According to r²SCAN, BaPdF₄ (space group I4/mcm, #140) has a mean Bader charge (Ba) of 1.75 e, a mean Bader charge (Pd) of 1.13 e and a mean Bader charge (F) of -0.72 e.
According to r²SCAN+U, CrHfTaO6 (space group P42nm) has a log moment slope with log volume of 0.22 and a hydrostatic bulk modulus of 228 GPa.
At the r²SCAN+U level, La₅CoRe₃O₁₆ (space group P1̄, #2) shows a shear modulus of 59.8 GPa, a Young's modulus of 159 GPa, a Poisson ratio of 0.33, a density of 8.05 g/cm³, a hydrostatic bulk modulus of 150 GPa and a universal anisotropy index of 0.31.
At the r²SCAN+rVV10 level, CsKS3 (space group Cmc21) shows a hole mass (along c) of 3.5 m_e, a hole mass (along a) of 4.2 m_e and a hole mass (along b) of 15 m_e.
According to r²SCAN, Hf2RuZn (space group P4/mmm) has a plasma frequency of 3.17 eV, a rms Fermi velocity of 5.03 ×10⁵ m/s, a resistivity times mean free path of 26.8 ×10⁻¹⁶ Ω m², a lowest plasma frequency of 2.94 eV, a highest plasma frequency of 3.57 eV and a resistivity times mean free path along best axis of 24.2 ×10⁻¹⁶ Ω m².
At the r²SCAN+U level, Ca3MnO4 (space group Cmmm) shows a distance to the next valence band of its spin of 0.00 eV.
At the r²SCAN+U level, InVCl₂F (space group P4/mmm, #123) shows an energy above hull of 66 meV/atom and a density of 4.02 g/cm³.
At the r²SCAN+rVV10 shifted to the HSE06 gap level, C₁₇H₁₇N₃ (space group P1̄, #2) shows a refractive index at long wavelengths of 1.79, an electronic permittivity of 3.19, a refractive index at 589 nm of 1.83, a birefringence at long wavelengths of 0.247, a birefringence at 589 nm of 0.279 and a Abbe number of 22.
According to r²SCAN+rVV10, InSb₂Se₄Cl (space group C2/m, #12) has a volume of 27.1 Å³ per atom.
At the r²SCAN+U level, cubic PbVO₃ (space group Pm3̄m, #221) shows an absorption of a small sphere in water (400 to 700 nm) of 7.8 μm²/μm³ and an absorption of a small sphere in water (700 to 1350 nm) of 13 μm²/μm³.
According to r²SCAN, CaPdPt₂B (space group P4/mmm, #123) has an absorption of a small sphere in water (400 to 700 nm) of 19 μm²/μm³ and an absorption of a small sphere in water (700 to 1350 nm) of 6.9 μm²/μm³.
At the r²SCAN level, NpBe₂Si₂ (space group P4/nmm, #129) shows a resistivity times mean free path along worst axis of 40.2 ×10⁻¹⁶ Ω m² and a spin polarisation of current of -17 %.
At the r²SCAN level, La2Ni5Si4 (space group Fmmm) shows a states at the Fermi level of 0.70 per eV per atom.
According to r²SCAN, molybdenum hemicarbide (Mo₂C) (space group Pnnm, #58) has a states at the Fermi level per eV per atom of its element (Mo 4d) of 0.77 and a states at the Fermi level per eV per atom of its element (C 2p) of 0.089.
According to r²SCAN, Hf₃CS₃ (space group P2₁/m, #11) has an elastic constant (C44) of 67.7 GPa, an elastic constant (C55) of 56.5 GPa, an elastic constant (C66) of 81.0 GPa, an elastic constant (C15) of -3.1 GPa, an elastic constant (C25) of -0.2 GPa and an elastic constant (C35) of -4.6 GPa.
At the r²SCAN+rVV10 level, CsTl₂Bi₂Cl₉ (space group P3̄m1, #164) shows an electron mass (in the ab plane) of 0.95 m_e and an electron mass (along c) of 0.55 m_e.